DFT results

Compound & Symmetry & Method & E$_{f}$ [eV atom⁻¹] \\
\hline
sodium copper sulfide NaCu$_{2}$S$_{2}$ & P4mm & r²SCAN & -0.59 \\